First-principles data

WC gives hexagonal C$_{2}$MoZr$_{2}$ in P$\bar{6}$m2, #187 (remark: doubtful: it includes the strain energy of another functional's geometry) a formation energy per atom of -0.53 eV atom⁻¹.

HSE06 gives tetragonal Cs$_{2}$H$_{4}$Mg in I4/mmm, #139 a formation energy per atom of -0.26 eV atom⁻¹.

OFR2 predicts that tetragonal Ru$_{3}$V$_{2}$ in I4/mmm, #139 (remark: doubtful: it includes the strain energy of another functional's geometry) has a formation energy per atom of -0.19 eV atom⁻¹.

r²SCAN predicts that monoclinic As$_{3}$BiRu$_{2}$ in Pm, #6 has a median energy of optical transitions of 2.927 eV.

PET-MAD-S 1.6 (machine-learned potential) gives orthorhombic AgLiP$_{2}$Sr$_{2}$ in Pmm2, #25 a lowest optical-branch frequency at the BZ center (negative for an imaginary mode) of 50.51 cm-1.

LDA gives ZrTiZnGa in I-4m2 a mean atomic volume of 15.9 Å³ per atom.

HSE06 predicts that monoclinic CaCr$_{2}$S$_{4}$ in P2/m, #10 (ferromagnetic alignment) has a maximum atom-resolved spin moment of 3.053 Bohr magnetons.

r²SCAN predicts that trigonal Al$_{3}$Cu$_{4}$Ni$_{2}$Pt in P3m1, #156 (at 8 GPa) has a DOS near E$_{F}$ (about ±0.2 eV) of 0.360 states/eV per atom.